Computed values

triclinic C18H16N14O2Zn (P-1, #2) was studied in r2SCAN+rVV10, where its average QTAIM charge of Zn equals 1.39 e, its average QTAIM charge of C equals 0.39 e, its average QTAIM charge of O equals -1.27 e, its average QTAIM charge of N equals -0.69 e and its average QTAIM charge of H equals 0.24 e.

Within r2SCAN, tetragonal Ga2ZnV (I-4m2, #119) is found to have an elastic stiffness constant C11 of 211 GPa, an elastic stiffness constant C12 of 107 GPa, an elastic stiffness constant C13 of 62.2 GPa, an elastic stiffness constant C33 of 210 GPa, an elastic stiffness constant C44 of 75.4 GPa and an elastic stiffness constant C66 of 123 GPa.

orthorhombic HfLi2Cs2Te4 (C222, #21) was studied in r2SCAN+rVV10, where its Cs 5p orbital occupancy per atom equals 6.0, its centre of gravity of the occupied Cs 5p states with respect to the top of the valence band equals -8.49 eV, its Hf 5d orbital occupancy per atom equals 2.9, its Te 5s orbital occupancy per atom equals 1.8, its centre of gravity of the occupied Te 5s states with respect to the top of the valence band equals -10.14 eV and its Te 5p orbital occupancy per atom equals 4.9.

Ru5Ir (Cm) was studied in r2SCAN, where its nearest-neighbour Ru–Ru distance equals 2.63 Å and its minimum Ru–Ir interatomic distance equals 2.65 Å.

Within r2SCAN, orthorhombic ZnAu6Ca5 (Immm, #71) is found to have a CIE L* of 82, a color coordinate a* of -1, a b* (CIELAB color) of 3 and a chroma (C*_ab) of 3.

Ba2Ni4InSn (P-3m1) was studied in r2SCAN, where its Ba 5p orbital occupancy per atom equals 6.0, its centre of gravity of the occupied Ba 5p states with respect to the Fermi energy equals -13.95 eV, its Ni 3d orbital occupancy per atom equals 9.0, its centre of gravity of the occupied Ni 3d states with respect to the Fermi energy equals -1.56 eV, its In 5s orbital occupancy per atom equals 1.4 and its centre of gravity of the occupied In 5s states with respect to the Fermi energy equals -6.17 eV.

Within r2SCAN, tetragonal PdNbTiHf (P4mm, #99) is found to have a Hf 5d projected DOS at the Fermi level (states/eV per Hf atom) of 0.64, a Ti 3d projected DOS at the Fermi level (states/eV per Ti atom) of 0.97, a Nb 4d projected DOS at the Fermi level (states/eV per Nb atom) of 0.95 and a Pd 4d projected DOS at the Fermi level (states/eV per Pd atom) of 0.16.

Within r2SCAN+U, monoclinic Mn4CsO8 (C2/m, #12) is found to have a spin splitting between the valence band edges of 1.71 eV and an E_CBM(opposite spin) − E_CBM of 0.33 eV.